Calculated properties

ZnBe$_4$S$_2$Se$_3$ (Imm2) by rVV10 -> E$_f$ -0.88 eV per atom
Gd2Rh6BC (Fm-3m) by MACE-MPA-0 (machine-learned potential) -> compression modulus 180 GPa
Ni$_2$MoWGe$_4$Si$_4$ (C222), using the Ti$_2$MoWGe$_4$Si$_4$ cell parameters by DFT-HSE06 -> DOS within ~0.4 eV of E$_F$ 0.487 states/eV per atom
RbScZnBr$_4$Cl$_2$ (C2) by SevenNet-l3i5+D3(BJ) (machine-learned potential) -> mean atomic volume 31.5 Å³ per atom
CaMgO2 (P4/nmm) by DFT-PBEsol (remark: without LO-TO splitting) -> highest Γ-point phonon frequency 676 cm⁻¹
barium titanium oxide Ba$_3$Ti$_2$O$_7$ (Fmm2), uniaxial [010] strain of -0.75% by DFT-PBEsol -> calculated bandgap energy 2.25 eV
stannite Ag$_2$CdSnSe$_4$, +1.5% equibiaxial strain in (110) by DFT-r2SCAN -> mean atomic volume 28.4 Å³ per atom
titanium tin carbide TiSn$_3$C$_4$ (P3m1) by DFT-PBEsol -> elastic stiffness constant C$_{13}$ 72.35 GPa, elastic stiffness constant C$_{33}$ 270.5 GPa, elastic stiffness constant C$_{44}$ 52.87 GPa, Poisson's ratio ν$_H$ in the Hill approximation 0.286, isotropic aggregate V$_P$ 6.208 km/s, transverse elastic wave velocity in the polycrystal 3.397 km/s